First-principles data

Crystal & System & Method & Remark & Isotropic ²⁹Si hyperfine coupling a [MHz] & Axial ²⁹Si hyperfine coupling b (A∥ = a + 2b) [MHz] \\
\hline
diamond cubic Si & substitutional cobalt, charge 0, spin 1/2, about C3v symmetry, nucleus: Si with 1 Co at 2.31 Å and 3 Si at 2.35 Å, 2.31 Å from the atom with the most spin & DD-PBE0 on HSE06 geometries & not fully relaxed; may be spin-contaminated; the isotropic part lacks core polarization & -64.5 & -13.9 \\